First-principles data

## Ir diffusion along the (10-12)[1-210] symmetric tilt grain boundary in hcp Ru
RPBE results
remark: the same calculation in r2SCAN missed its lab check
energy of the substitutional Ir above the most stable state of Ir there: 0.00 eV
energy of the pair of substitutional Ir and a vacancy on Ru sites above the most stable state of Ir there: 1.43 eV